Fm-3m NaF(100)/Immm K2PtS2(001) by r2SCAN+rVV10 -> work of separation W_sep 0.326 J/m2, shortest film–substrate distance 2.54 Å, interface dipole 0.690 eV
P4_2/mnm MgF2(100)/I4/mmm Ba2SnO4(001) by r2SCAN+rVV10 -> work of separation W_sep 0.419 J/m2, shortest film–substrate distance 2.02 Å, interface dipole 2.27 eV
Fm-3m NaCl(110) on Pbam Ca2SnO4(101) by r2SCAN+rVV10 -> work of separation W_sep 0.591 J/m2, shortest film–substrate distance 2.22 Å, interface dipole 0.213 eV
Cm ScAl3N4(010) [wurtzite (11-20)]/P6_3mc ZnO(11-20) by r2SCAN+rVV10 -> work of separation W_sep 3.71 J/m2, shortest film–substrate distance 1.84 Å, interface dipole -0.832 eV